Computed values

crystal, system, functional, remark, ¹⁷O NMR quadrupolar coupling parameter C_Q [MHz]
amorphous InGaZnO4 cooled from the melt at 270 K/ps, "O atom (bonded to 2 Ga and 1 Zn at 1.88 to 2.09 Å), defect-free, quenched sample 4", LAK on r2SCAN geometries, such values missed their lab check; a learned potential made the glass, -3.69